tetragonal (P42/nmc) Hf0.75Zr0.25O2 doped with 6.25 at.% Ti (cation basis), stress-free, Hf23Zr7Ti2O64 SQS supercell, one configuration by r2SCAN+rVV10 (remark: this method missed its lab check) => total energy relative to the ferroelectric orthorhombic phase (Pca21) 51.5 meV per formula unit
antipolar orthorhombic (Pbca) ZrO2 with Al on 3.12% of the cation sites and H on 1.56% of the anion sites, stress-free, one quasi-random Zr31AlO63H cell by DFT (LDA) (remark: not checked against measurements) => total energy relative to the ferroelectric orthorhombic phase (Pca21) -6.7 meV per formula unit
silicon-doped Hf0.25Zr0.75O2, monoclinic P21/c polymorph, 3.12% cation-site doping, stress-free, Zr24Hf7SiO64 SQS supercell, one configuration by r2SCAN+rVV10 (remark: not checked against measurements) => total energy relative to the ferroelectric orthorhombic phase (Pca21) -34.6 meV per formula unit
tetragonal (P42/nmc) ZrO2 co-doped with 3.12 at.% Sc and 3.12 at.% V (cation basis), stress-free, Zr30ScVO64 SQS supercell, one configuration by DFT (r2SCAN) (remark: the same calculation in r2SCAN+rVV10 missed its lab check) => total energy relative to the ferroelectric orthorhombic phase (Pca21) 5.9 meV per formula unit
O-deficient Ca-doped monoclinic ZrO2 (P21/c), 3.12% of cations replaced by Ca, 1.56% of O sites vacant to balance the dopant and 3.12% more vacant and uncompensated, stress-free, Zr31CaO61 SQS supercell, one configuration by HSE06 on r2SCAN+rVV10 geometries (remark: not checked against measurements; a structure wasn't relaxed in its final electronic state; sensitive to the k-mesh or electronic state) => total energy relative to the ferroelectric orthorhombic phase (Pca21) -49.3 meV per formula unit
O-deficient La-doped monoclinic HfO2 (P21/c), 6.25% of cations replaced by La, 1.56% of O sites vacant to balance the dopant and 3.12% more vacant and uncompensated, stress-free, Hf30La2O61 SQS supercell, one configuration by r2SCAN+rVV10 (remark: not checked against measurements) => total energy relative to the ferroelectric orthorhombic phase (Pca21) -17.2 meV per formula unit
Al/W co-substituted ZrO2 (monoclinic, P21/c) with cation fractions of 6.25% and 3.12%, respectively, stress-free, Zr29Al2WO64 SQS supercell, one configuration by DFT (r2SCAN) (remark: not checked against measurements) => total energy relative to the ferroelectric orthorhombic phase (Pca21) -40.3 meV per formula unit
monoclinic (P21/c) HfO2 with Y on 3.12% of cation sites and H on 1.56% of anion sites, stress-free, Hf31YO63H SQS supercell, one configuration by DFT (r2SCAN) (remark: not checked against measurements) => total energy relative to the ferroelectric orthorhombic phase (Pca21) -58.0 meV per formula unit